First-principles data

Task: estimate the PBE+D3(BJ) result for a free-standing 2D crystal of hexagonal Ga₂TeSe [P6₃mc] (4 layers) (remark: doubtful).
Answer: ionization energy 5.40 eV

Task: estimate the PET-MAD-S 1.6 (machine-learned potential) result for the (010) facet of monoclinic SiO₂ (silicon(IV) oxide) [Cc] (13.1 Å film).
Answer: surface energy γ 1.95 J m⁻²
Experiment gives SiO2 (amorphous) a mean surface energy of 0.26 J/m² (siloxane (Si-O-Si) surface).

Q: What does LDA give for monoclinic Pt₄GeSi [C2/m] (remark: doubtful: it includes the strain energy of another functional's geometry)?
A: The formation energy per atom is -0.57 eV atom⁻¹.

Task: estimate the PBE result for the Cu2Sb-type diiron arsenide(100) surface (9.2 Å film).
Answer: avg. NN distance r_NN 2.434 Å, z_max − z_min of the slab's atomic positions 8.127 Å and separation of the closest pair of atoms 2.345 Å

Task: estimate the PBE result for the (010) surface of orthorhombic ZnSb [Pbca] (3.9 Å film).
Answer: ionization energy 4.58 eV

Q: What does PBE give for the trigonal HgSiN₂(112̄0) surface [P3m1] (6.3 Å film) (remark: doubtful: the cells may differ in a second way, such as a distortion that only some of them made, so their differences needn't come from the stated change)?
A: The surface energy γ is -0.40 J m⁻².

Q: What does PBEsol give for the tetragonal Sb₂POCl(100) surface [P4/nmm] (3.9 Å film)?
A: The electron affinity (EA) is 4.22 eV.

Q: What does PET-OMat-S (machine-learned potential) give for orthorhombic PtNi₃Ge₂Si₂ [Amm2]?
A: The formation energy per atom is -0.33 eV atom⁻¹.

Q: What does PBE give for hexagonal ZrTiInN [P6̄m2]?
A: The electronic density of states near the Fermi level (within about 0.2 eV) is 0.515 states/eV per atom, the G_H is 82.00 GPa, the E_Hill is 204.1 GPa, the single-crystal elastic constant C11 is 239.2 GPa, the single-crystal elastic constant C12 is 69.05 GPa and the single-crystal elastic constant C13 is 88.22 GPa.

Q: What does r2SCAN give for tetragonal HfWZr₄Ti₂N₈ [I4/mmm] (remark: doubtful: it includes the strain energy of another functional's geometry)?
A: The formation energy referenced to the P4/mmm phases of HfZr₂TiN₄ and WZr₂TiN₄ is -22.48 meV per atom.

Task: estimate the LDA result for the trigonal SnSi₃C₄(112̄0) surface [P3m1] (6.4 Å film).
Answer: ionization energy 5.37 eV

Q: What does r2SCAN give for the (010) surface of CrAs [Pnma] (7.2 Å film)?
A: The electronic density of states near the Fermi level (within about 0.4 eV) is 0.389 states/eV per atom, the electron spin polarization in an energy window around E_F is 80.24 % and the max. atomic spin moment m_s is 3.372 Bohr magnetons.

Task: estimate the PBEsol result for the rhombohedral Ga₂Al₃As₃Sb₂(112̄0) surface [R3m] (6.2 Å film).
Answer: avg. NN distance r_NN 2.514 Å, z_max − z_min of the slab's atomic positions 4.978 Å and separation of the closest pair of atoms 2.430 Å

Task: estimate the PET-OMAD-S (machine-learned potential) result for monoclinic ScGe₂NbTe₈ [Cm].
Answer: mean atomic volume 27.6 Å³ per atom

Task: estimate the PBE result for rhombohedral CaGa₂As₂ [R3̄m].
Answer: lattice parameter a 4.038 Å, c-axis lattice parameter 25.21 Å, D_calc 4.609 g/cm^3, avg. NN distance r_NN 2.615 Å and separation of the closest pair of atoms 2.472 Å
In experiments on CaGa2As2 (trigonal), the density is 4.793 g/cm³ (200 K, calculated from X-ray cell).

Q: What does LDA give for the (11-20) surface of MgZnSe2 [R3m] (8.1 Å film)?
A: The electron affinity (EA) is 3.88 eV.

Task: estimate the HSE06@PBE result for cubic SrCaOsH₆ [F4̄3m].
Answer: calculated lowest direct bandgap 3.845 eV

Task: estimate the LDA result for Ag incorporated on the Sn sublattice (Ag_Sn) in a sheet of GeSnI₄ (25% Ag).
Answer: work function 6.03 eV

Task: estimate the LDA result for the tetragonal LaPdGa₃(100) surface [I4̄m2] (6.3 Å film).
Answer: surface energy γ 1.32 J m⁻²

Task: estimate the HSE06 result for Gd2O3 [Ia-3].
Answer: calculated maximum gap around the Fermi energy 5.070 eV, calculated gap between the highest occupied and lowest unoccupied levels 5.070 eV and max. atomic spin moment m_s 6.870 Bohr magnetons
Experimentally, it has a band gap of 5.3 eV (bixbyite).

Q: What does LDA give for monoclinic CdGeI₄ [Pm] (remark: doubtful: it includes the strain energy of another functional's geometry)?
A: The formation energy per atom is -0.77 eV atom⁻¹.

Q: What does PBE give for rhombohedral PbCdTe₂ [R3̄m]?
A: The mean atomic volume is 31.9 Å³ per atom.

Task: estimate the PBEsol result for Ga incorporated on the Ge sublattice (Ga_Ge) in tetragonal CaNiGeH [P4/nmm] (12.5% Ga).
Answer: lattice parameter a 3.939 Å, c-axis lattice parameter 7.600 Å, ⟨d⟩ from the doped site to its 4 NNs 2.353 Å and per-atom volume change ΔV/V_0 0.095 %

Task: estimate the PBE result for the orthorhombic CoNiCu(010) surface [Imm2] (5.3 Å film).
Answer: magnetization M 0.81 μB per atom